Simulation summary

a-In-Zn-O (cation ratio In:Zn = 2:1), O atom (bonded to 2 In and 2 Zn; 3.09 Å from the defect) at an O vacancy holding two H (charge +2; as one H on metal and a hydroxyl; the missing O was bonded to 2 In and 2 Zn; nearest metals In at 2.0 Å, Zn at 2.1 Å, In at 2.7 Å, Zn at 3.3 Å and Zn at 3.4 Å); HSE06 on r2SCAN geometries (remark: such values missed their lab check; a learned potential made the glass); ¹⁷O quadrupole coupling C_Q (eQV_zz/h) -1.91 MHz
low-density non-crystalline InGaZnO4 (mass density 4.75 g/cm³), Zn atom (neighbours O at 1.89, 1.95, 1.99 and 2.10 Å; nearest metal In at 2.98 Å; 3.66 Å from the defect) at an O vacancy holding two H (charge +1; as two H on metals; the missing O was bonded to 2 In and 1 Ga; nearest metals Ga at 1.7 Å, In at 2.0 Å, In at 2.4 Å, Ga at 3.3 Å and Zn at 3.9 Å); LAK on r2SCAN geometries (remark: a learned potential made the glass; the structure isn't a minimum in HSE06; the isotropic part lacks core polarization; this form is never the stable one in HSE06); A_iso(⁶⁷Zn) -1.5 MHz; ⁶⁷Zn hyperfine principal value (smallest in magnitude) 0.7 MHz; principal ⁶⁷Zn hyperfine coupling constant of intermediate magnitude -2.4 MHz; largest-magnitude ⁶⁷Zn A-tensor principal component -2.9 MHz
ThCr2Si2-type Ir2YSi2, (111) surface orientation, [1-10] transport direction, no grain boundaries, purely diffuse surface scattering; r2SCAN + a Boltzmann size-effect model (remark: not checked against measurements; its bulk resistivity comes from a calculation that missed its lab check); 295 K resistivity of a square nanowire, 5 nm × 5 nm cross-section 68.7 μΩ·cm; 295 K resistivity of a square nanowire, 10 nm × 10 nm cross-section 46.7 μΩ·cm; 295 K resistivity of a square nanowire, 20 nm × 20 nm cross-section 35.4 μΩ·cm
monoclinic HfO2, Hf-site Ba, net spin moment: 1 μB for charge -1, 0 μB for charge -2; HISS (remark: one charge is never the lowest (negative U); the host also self-traps holes; such barriers missed their lab check, and real ones can be far lower); Eb (Marcus), hole capture, q = -2 0.03 eV
CuAu-type In0.5Ga0.5As, As-on-Ga antisite defect, ordered alloy, lowest-energy configuration for each charge state; r²SCAN (remark: one charge would lose its carrier to a band; not checked against measurements); ε(+/0) − Ev 0.31 eV; pressure coefficient of the (+1/0) charge transition level with respect to the valence band edge 12 meV/GPa; pressure coefficient of the depth of the (+1/0) charge transition level below the conduction band edge 84 meV/GPa
amorphous oxide with a metal composition of In:Ga:Zn = 1:1:4, O atom (bonded to 1 In and 3 Zn; 2.54 Å from the defect) at interstitial H (charge -1; as H on metal; nearest metals Zn at 1.7 Å, In at 2.0 Å, Zn at 2.4 Å, Zn at 3.1 Å and Ga at 3.3 Å); r²SCAN (remark: not checked against measurements; a learned potential made the glass; usually not the lowest form at this charge; without the cell's charged background, about 0.2 eV higher per unit of positive charge; with the core hole its sign may differ); initial-state contribution to the O 1s binding energy shift from the average over O atoms in the defect-free film 0.04 eV; O 1s binding energy shift in the initial-state approximation, relative to the same atom without the defect -0.51 eV
a-In-Ga-O (cation ratio In:Ga = 2:1), O atom (bonded to 1 In and 2 Ga; 3.81 Å from the defect) at interstitial H (charge -1; as H on metal; nearest metals Ga at 1.5 Å, Ga at 2.6 Å, Ga at 2.9 Å, In at 2.9 Å and In at 3.3 Å); r²SCAN (remark: such values missed their lab check; a learned potential made the glass; usually not the lowest form at this charge; includes a lasting rearrangement of the glass); ¹⁷O quadrupole coupling C_Q (eQV_zz/h) 5.67 MHz; quadrupole asymmetry parameter η 0.83
the gas-phase dissociative electron attachment e⁻ + PbMe2 → PbMe⁻ + CH3; r2SCAN-D4//ωB97X-D3(BJ) (remark: not checked against measurements); thermochemical onset at 0 K 0.91 eV
LuPd2Si2 in I4/mmm; RPBE (remark: not checked against measurements); (ρ₀λ)_a, constant mean free path 14.8 ×10⁻¹⁶ Ω m²; ρ₀λ product along c (constant mean free path approximation) 7.69 ×10⁻¹⁶ Ω m²; direction-averaged ρ₀λ product (constant mean free path approximation) 11.3 ×10⁻¹⁶ Ω m²
HF/fluorinated In2O3(111) (bixbyite, 4.5 HF per nm² adsorbed on a surface with 3.4 bridging F per nm²), 1.78 nm² surface cell; r2SCAN+rVV10 (remark: a rebuilt layer, which a real surface needn't reach); initial mean Bader charge of surface O later bonded to 1 added H -1.25 e; q_O from Bader analysis, averaged over surface O with 1 bonded added H, after modification -1.24 e; dbb(O–In), mean over intact back bonds, before modification, surface O bonded to 1 added H 2.142 Å; mean bond distance from surface O carrying 1 added H to its back-bonded In neighbors, intact bonds, after modification 2.234 Å
a-In-Zn-O (cation ratio In:Zn = 1:5), In atom (neighbours O at 2.16, 2.17, 2.17 and 2.23 Å; H at 1.76 Å; nearest metal Zn at 3.05 Å; 1.76 Å from the defect) at an O vacancy holding two H (charge +2; as one H on metal and a hydroxyl; the missing O was bonded to 3 In; nearest metals In at 2.1 Å, In at 2.2 Å, In at 2.9 Å, Zn at 3.5 Å and In at 3.6 Å); LAK on r2SCAN geometries (remark: such values missed their lab check, which had only other elements; a learned potential made the glass); ¹¹⁵In quadrupole coupling C_Q (eQV_zz/h) -208 MHz; quadrupole asymmetry parameter η 0.55
β-Ga2O3 (C2/m) with 4.17% Zr occupancy of the Ga sublattice (N_Zr = 1.6×10²¹ cm⁻³), neutral dopant in a periodic supercell, site coordinated by 6 O, undoped r2SCAN lattice parameters, Cs site symmetry, without SOC; r²SCAN (remark: the same calculation in HSE06 missed its lab check); theoretical bandgap shift of the undoped host with the same number of added electrons and a uniform compensating background -0.020 eV; increase in the optical gap ΔEg,opt (undoped host, equal electron density in jellium) 1.356 eV; electron optical mass in the jellium-doped pure host at equal carrier density 0.483 m0; unscreened ħω_p (undoped host, same electron count, jellium background) 2.13 eV